Calculated properties

We ran a collision-limit estimate on ωB97M-V//PBE0-D3(BJ) on the gas-phase reaction TaF5(AsH3) → TaF5 + AsH3 (remark: not checked against measurements) and found that its log10 of the upper-bound first-order rate constant (s⁻¹) in the high-pressure limit at 200 °C is 12.4.
When the gas-phase reaction ZrCp(OH)3 → ZrCp(OH)2 + OH is calculated with a collision-limit estimate on r2SCAN-D4//PBE0-D3(BJ) (remark: not checked against measurements), the log10 of the upper-bound first-order rate constant (s⁻¹) in the high-pressure limit at 200 °C is -35.5, the log10 of the upper-bound first-order rate constant (s⁻¹) in the high-pressure limit at 300 °C is -26.3 and the log10 of the upper-bound first-order rate constant (s⁻¹) in the high-pressure limit at 400 °C is -19.8.
When the gas-phase reaction Cr(CO)5(NH3) → Cr(CO)5 + NH3 is calculated with a collision-limit estimate on CCSD(T)//PBE0-D3(BJ) (remark: not checked against measurements; the program warned about an electronic state), the log10 of the upper-bound first-order rate constant (s⁻¹) in the high-pressure limit at 200 °C is 3.4, the log10 of the upper-bound first-order rate constant (s⁻¹) in the high-pressure limit at 300 °C is 5.8 and the log10 of the upper-bound first-order rate constant (s⁻¹) in the high-pressure limit at 400 °C is 7.5.
When the gas-phase reaction Co(triaz)2 → Co(triaz) + triaz (triaz: 1,3-diisopropyltriazenido) is calculated with a collision-limit estimate on ωB97M-V//PBE0-D3(BJ) (remark: not checked against measurements; a ground state's spin is unsure), the log10 of the upper-bound first-order rate constant (s⁻¹) in the high-pressure limit at 200 °C is -22.1, the log10 of the upper-bound first-order rate constant (s⁻¹) in the high-pressure limit at 300 °C is -14.7 and the log10 of the upper-bound first-order rate constant (s⁻¹) in the high-pressure limit at 400 °C is -9.4.
When the gas-phase reaction GaCl2(NSi2H6) → GaCl2 + NSi2H6 (NSi2H6: disilylamido) is calculated with a collision-limit estimate on r2SCAN-D4//PBE0-D3(BJ) (remark: not checked against measurements), the log10 of the upper-bound first-order rate constant (s⁻¹) in the high-pressure limit at 400 °C is -7.4.
When the gas-phase reaction Ti(C5Me5)(OMe)3 → Ti(OMe)3 + C5Me5 is calculated with a collision-limit estimate on CCSD(T)//PBE0-D3(BJ) (remark: not checked against measurements), the log10 of the upper-bound first-order rate constant (s⁻¹) in the high-pressure limit at 200 °C is -13.0, the log10 of the upper-bound first-order rate constant (s⁻¹) in the high-pressure limit at 300 °C is -7.1 and the log10 of the upper-bound first-order rate constant (s⁻¹) in the high-pressure limit at 400 °C is -2.9.
When the gas-phase reaction Hf(NHMe)(OMe)3 → Hf(OMe)3 + NHMe is calculated with a collision-limit estimate on CCSD(T)//PBE0-D3(BJ) (remark: not checked against measurements), the log10 of the upper-bound first-order rate constant (s⁻¹) in the high-pressure limit at 200 °C is -24.6, the log10 of the upper-bound first-order rate constant (s⁻¹) in the high-pressure limit at 300 °C is -16.9 and the log10 of the upper-bound first-order rate constant (s⁻¹) in the high-pressure limit at 400 °C is -11.5.
When the gas-phase reaction BMe2(CF3) → BMe2 + CF3 is calculated with a collision-limit estimate on r2SCAN-D4//PBE0-D3(BJ) (remark: not checked against measurements), the log10 of the upper-bound first-order rate constant (s⁻¹) in the high-pressure limit at 200 °C is -25.4, the log10 of the upper-bound first-order rate constant (s⁻¹) in the high-pressure limit at 300 °C is -17.6 and the log10 of the upper-bound first-order rate constant (s⁻¹) in the high-pressure limit at 400 °C is -12.1.
When the gas-phase reaction Os(CO)4 → Os(CO)3 + CO is calculated with a collision-limit estimate on CCSD(T)//PBE0-D3(BJ) (remark: not checked against measurements), the log10 of the upper-bound first-order rate constant (s⁻¹) in the high-pressure limit at 200 °C is -3.0, the log10 of the upper-bound first-order rate constant (s⁻¹) in the high-pressure limit at 300 °C is 0.7 and the log10 of the upper-bound first-order rate constant (s⁻¹) in the high-pressure limit at 400 °C is 3.4.
When the gas-phase reaction Ir(iPr-amd)(CO)2 → Ir(iPr-amd)(CO) + CO (iPr-amd: N,N'-diisopropylacetamidinato) is calculated with a collision-limit estimate on CCSD(T)//PBE0-D3(BJ) (remark: not checked against measurements), the log10 of the upper-bound first-order rate constant (s⁻¹) in the high-pressure limit at 400 °C is -2.7.
We ran a collision-limit estimate on PBE0-D3(BJ) on the gas-phase reaction Ir(C5Me5)(chd) → Ir(C5Me5) + chd (chd: 1,3-cyclohexadiene) (remark: not checked against measurements) and found that its log10 of the upper-bound first-order rate constant (s⁻¹) in the high-pressure limit at 200 °C is -29.4, its log10 of the upper-bound first-order rate constant (s⁻¹) in the high-pressure limit at 300 °C is -20.6 and its log10 of the upper-bound first-order rate constant (s⁻¹) in the high-pressure limit at 400 °C is -14.4.
When the gas-phase reaction [In(NMe2)3]2 → 2 In(NMe2)3 is calculated with a collision-limit estimate on r2SCAN-D4//PBE0-D3(BJ) (remark: not checked against measurements), the log10 of the upper-bound first-order rate constant (s⁻¹) in the high-pressure limit at 200 °C is -1.4, the log10 of the upper-bound first-order rate constant (s⁻¹) in the high-pressure limit at 300 °C is 2.2 and the log10 of the upper-bound first-order rate constant (s⁻¹) in the high-pressure limit at 400 °C is 4.8.
We ran a collision-limit estimate on ωB97M(2)//PBE0-D3(BJ) on the gas-phase reaction BF3(py) → BF3 + pyridine (py: pyridine) (remark: not checked against measurements) and found that its log10 of the upper-bound first-order rate constant (s⁻¹) in the high-pressure limit at 200 °C is 7.2, its log10 of the upper-bound first-order rate constant (s⁻¹) in the high-pressure limit at 300 °C is 9.1 and its log10 of the upper-bound first-order rate constant (s⁻¹) in the high-pressure limit at 400 °C is 10.4.
We ran a collision-limit estimate on ωB97M(2)//PBE0-D3(BJ) on the gas-phase reaction [Y(NHMe)3]2 → 2 Y(NHMe)3 (remark: not checked against measurements) and found that its log10 of the upper-bound first-order rate constant (s⁻¹) in the high-pressure limit at 400 °C is 0.0.
We ran a collision-limit estimate on CCSD(T)//PBE0-D3(BJ) on the gas-phase reaction RhCl(PF3)2 → RhCl(PF3) + PF3 (remark: not checked against measurements; spin-orbit coupling is treated only roughly; a ground state's spin is unsure) and found that its log10 of the upper-bound first-order rate constant (s⁻¹) in the high-pressure limit at 300 °C is -0.1 and its log10 of the upper-bound first-order rate constant (s⁻¹) in the high-pressure limit at 400 °C is 2.8.
We ran a collision-limit estimate on r2SCAN-D4//PBE0-D3(BJ) on the gas-phase reaction Cu(nacnac)(CNMe) → Cu(nacnac) + CNMe (CNMe: methyl isocyanide, nacnac: N,N'-dimethyl-2,4-pentanediiminato) (remark: not checked against measurements) and found that its log10 of the upper-bound first-order rate constant (s⁻¹) in the high-pressure limit at 200 °C is -2.3 and its log10 of the upper-bound first-order rate constant (s⁻¹) in the high-pressure limit at 300 °C is 1.2.
When the gas-phase reaction Ti(hmds)(OMe)3 → Ti(OMe)3 + hmds (hmds: bis(trimethylsilyl)amido) is calculated with a collision-limit estimate on CCSD(T)//PBE0-D3(BJ) (remark: not checked against measurements), the log10 of the upper-bound first-order rate constant (s⁻¹) in the high-pressure limit at 200 °C is -21.2, the log10 of the upper-bound first-order rate constant (s⁻¹) in the high-pressure limit at 300 °C is -13.6 and the log10 of the upper-bound first-order rate constant (s⁻¹) in the high-pressure limit at 400 °C is -8.3.
When the gas-phase reaction W(CO)5(NMe3) → W(CO)4(NMe3) + CO is calculated with a collision-limit estimate on ωB97M-V//PBE0-D3(BJ) (remark: not checked against measurements), the log10 of the upper-bound first-order rate constant (s⁻¹) in the high-pressure limit at 200 °C is 0.4, the log10 of the upper-bound first-order rate constant (s⁻¹) in the high-pressure limit at 300 °C is 3.5 and the log10 of the upper-bound first-order rate constant (s⁻¹) in the high-pressure limit at 400 °C is 5.7.
We ran a collision-limit estimate on CCSD(T)//PBE0-D3(BJ) on the gas-phase reaction [La(NHMe)3]2 → 2 La(NHMe)3 (remark: not checked against measurements) and found that its log10 of the upper-bound first-order rate constant (s⁻¹) in the high-pressure limit at 300 °C is -0.9 and its log10 of the upper-bound first-order rate constant (s⁻¹) in the high-pressure limit at 400 °C is 2.0.
We ran a collision-limit estimate on CCSD(T)//PBE0-D3(BJ) on the gas-phase reaction SiH3(OAc) → SiH3 + OAc (remark: not checked against measurements; the program warned about an electronic state) and found that its log10 of the upper-bound first-order rate constant (s⁻¹) in the high-pressure limit at 200 °C is -34.1, its log10 of the upper-bound first-order rate constant (s⁻¹) in the high-pressure limit at 300 °C is -25.0 and its log10 of the upper-bound first-order rate constant (s⁻¹) in the high-pressure limit at 400 °C is -18.5.
When the gas-phase reaction Re(CF3)(CO)5 → Re(CO)5 + CF3 is calculated with a collision-limit estimate on ωB97M-V//PBE0-D3(BJ) (remark: not checked against measurements), the log10 of the upper-bound first-order rate constant (s⁻¹) in the high-pressure limit at 200 °C is -13.4, the log10 of the upper-bound first-order rate constant (s⁻¹) in the high-pressure limit at 300 °C is -7.7 and the log10 of the upper-bound first-order rate constant (s⁻¹) in the high-pressure limit at 400 °C is -3.7.
When the gas-phase reaction Y(SiH3)Cl2 → YCl2 + SiH3 is calculated with a collision-limit estimate on ωB97M(2)//PBE0-D3(BJ) (remark: not checked against measurements), the log10 of the upper-bound first-order rate constant (s⁻¹) in the high-pressure limit at 400 °C is -0.6.
When the gas-phase reaction MgCp(NMe2) → MgCp + NMe2 is calculated with a collision-limit estimate on PBE0-D3(BJ) (remark: not checked against measurements), the log10 of the upper-bound first-order rate constant (s⁻¹) in the high-pressure limit at 200 °C is -10.8, the log10 of the upper-bound first-order rate constant (s⁻¹) in the high-pressure limit at 300 °C is -5.7 and the log10 of the upper-bound first-order rate constant (s⁻¹) in the high-pressure limit at 400 °C is -2.2.
We ran a collision-limit estimate on CCSD(T)//PBE0-D3(BJ) on the gas-phase reaction MgCp(OtBu) → MgCp + OtBu (remark: not checked against measurements) and found that its log10 of the upper-bound first-order rate constant (s⁻¹) in the high-pressure limit at 200 °C is -27.7, its log10 of the upper-bound first-order rate constant (s⁻¹) in the high-pressure limit at 300 °C is -19.7 and its log10 of the upper-bound first-order rate constant (s⁻¹) in the high-pressure limit at 400 °C is -14.0.